First-principles data

At the r²SCAN+rVV10 level, Pb4CrSn11Te16 (I4/mmm) shows an elastic shear modulus of 22 GPa and a Young modulus of 56 GPa.